Calculated properties

[r2SCAN+rVV10] slab model of the orthorhombic Pca21 Hf₀.₅Zr₀.₅O₂ (001) surface (free-standing, 8 cation layers), slab with 2 H₂O taken up per side in a 26 Å² cell, c as the polar axis, Hf planes alternating with Zr planes, positive/negative faces defined as cut (remark: not checked against measurements; the film left that phase as it relaxed, and what it became depends on the search): percent change in the distance between cation planes 7 and 8 with respect to the bulk (counting from the positively polarized surface) = 9.4 %